r²SCAN+rVV10 run on 2D heterostructure Mo0.5W0.5S2/tungsten diselenide finished: interlayer adhesion energy = 17.71 meV/Å², interlayer separation = 3.496 Å, interface dipole = 0.039 eV
r²SCAN+rVV10 run on hafnium disilicide (021) on top of cobalt disilicide (110) finished: work of separation W_sep = 2.90 J m-2, minimum interfacial distance = 2.15 Å, work function of the film minus that of the substrate = -0.12 eV
r²SCAN+rVV10 run on Pm-3n Cr3Si(100) on P4/mmm BaNb7O9(001) finished: work of separation W_sep = 2.02 J m-2, minimum interfacial distance = 1.88 Å, work function of the film minus that of the substrate = 1.15 eV
r²SCAN+rVV10 run on lanthanum antimonide (100) on top of beryllium telluride (100) finished: minimum interfacial distance = 2.39 Å, interface dipole = -0.98 eV
r²SCAN+rVV10 with HSE06 band edges run on niobium diantimonide (20-1)/calcium magnesium nitride (0001) (remark: this method failed a lab check: a barrier's change between two metals on one substrate) finished: barrier height ΦBn = 2.82 eV, barrier height ΦBp = 0.48 eV
HSE06+SOC run on InGaP (In fraction 0.625)/SiGe (Ge fraction 0.96875) interface (substrate: GaAs(110)) finished: band offset VBM(first layer) − VBM(second layer) = -0.907 eV, computed Eg(first layer) = 1.761 eV, computed Eg(second layer) = 0.720 eV
r²SCAN+rVV10 run on silica(001) (I-42d) (distorted by relaxation) on top of hafnium nitride (100) (remark: this method missed its lab check) finished: zero-frequency relative permittivity of the film in the normal direction = 4.13
HSE06 hybrid DFT run on interstitial copper at the interface of silicon grown on (001)-oriented Si0.75Ge0.25, 1.66×10¹⁴ per cm² (remark: the alloy is an ordered stand-in) finished: E(solute at interface) − E(solute in bulk Si0.75Ge0.25) = -0.08 eV, solute segregation energy ΔE_seg referenced to a bulk-like site in Si = -0.02 eV, partitioning energy (bulk Si minus bulk Si0.75Ge0.25) = -0.06 eV
r2SCAN meta-GGA run on SiO2/Si0.5Ge0.5(001) heterojunction with an interfacial Cl interstitial, 1.62×10¹⁴ per cm² (remark: a nearly equal site gives another shift; an idealized interface; this method failed its lab check) finished: E(solute at interface) − E(solute in bulk Si0.5Ge0.5) = -2.39 eV, dopant-induced potential step at the SiO2/Si0.5Ge0.5 interface (positive when SiO2 bands rise relative to Si0.5Ge0.5) = 0.19 eV
r²SCAN+rVV10 run on Pd13Te3(111) on top of tantalum(111) finished: work of separation W_sep = 5.53 J m-2, minimum interfacial distance = 2.62 Å, work function of the film minus that of the substrate = 0.70 eV
r²SCAN+rVV10 run on 2D heterostructure Mo0.75W0.25Te2/MgAl2Se4 finished: interlayer adhesion energy = 13.96 meV/Å², interlayer separation = 3.781 Å, interface dipole = 0.094 eV
r²SCAN+rVV10 run on Y(0001) on Ti2N(111) (anti-rutile structure) finished: work of separation W_sep = 2.35 J m-2, work of adhesion (lesser of the work of separation and twice the metal surface energy) = 2.35 J m-2, angle of contact = 19 deg, interface spacing = 2.32 Å
r²SCAN+rVV10 run on nickel monoboride (010) on top of magnesium oxide (100) (remark: this method failed a lab check: work of separation) finished: work of separation W_sep = 1.45 J m-2
r²SCAN with HSE06 band edges run on amorphous hafnium oxide–largely disordered AuTi interface, with 4.5 O/nm² at the interface (remark: a learned potential made the glass; doubtful) finished: barrier height ΦBp = 3.881 eV
r²SCAN+rVV10 with HSE06 band edges run on molybdenum(100)–WSSe monolayer (Se side down) interface (remark: this method failed a lab check: a barrier's change between two contacts, against spectra) finished: barrier height ΦBn = 0.791 eV, barrier height ΦBp = 1.139 eV
r²SCAN+rVV10 with HSE06 band edges run on BaMg2P2(10-11)/Sr3P2O8(01-15) heterojunction finished: band offset VBM(film) − VBM(substrate) = 3.95 eV, band offset CBM(film) − CBM(substrate) = -1.83 eV